Computed values

At the MACE-MPA-0 (machine-learned potential) level, a neutral H interstitial in CaCu7O12 (Im-3) (40-atom cell, from the pure elements) shows an E_f of -1.14 eV.
According to r2SCAN, an atomically thin sheet of SnPt3S8 (P2/m) (1 layer) has an E_vac − E_CBM of 4.72 eV.
At the N12-SX level, SbAlTe3 (P-1) shows a calculated lowest direct bandgap of 0.374 eV.
According to BEEF-vdW, Y6Cu18ZnGa11 (R32) has a density of states within about 0.4 eV of the Fermi energy of 0.491 states/eV per atom.
According to r2SCAN, a (1 1 0)-oriented surface of Pt2Ag3 (P42/m) (8.9 Å film) has a specific surface energy of 1.61 J m-2.
At the HSE06 level, a chromium-on-germanium substitution (Cr_Ge) (site 1 of 2) in ordered Sn0.5GeSi1.5N4 (Pm) (1 in 4) shows a calculated largest gap near E_F of 2.629 eV, a calculated electronic gap between occupied and empty levels of 2.629 eV, a cell spin magnetic moment of 2 μB and a maximum site-projected spin moment of 1.940 μB.
According to PBEsol, a gallium-on-calcium substitution (Ga_Ca) in pyrochlore Ca2Ta2O7 (1 in 8) has a substitutional energy of 4.64 eV.
At the r2SCAN level, ordered Na0.75Li0.25BC (P-6m2) (remark: doubtful: the gap is so narrow that the bands may be inverted) shows a hole effective mass m_h* harmonically averaged over directions of 0.351 m_e.